When a surface Zr atom (bonded to 6 O, and to N of the adsorbate; 1.1 Å below the adsorbate-free surface's top heavy atom) beside intact adsorbed NH3 on pristine monoclinic ZrO2(-111) (coverage 0.75 per nm²) is calculated with PBEsol ΔSCF on r²SCAN+rVV10 geometries (remark: its lab check passed, but had no case like this; less sure for a transition metal in a compound), the binding energy offset of the zirconium 3d5/2 photoemission peak from the substrate's own peak is 0.16 eV.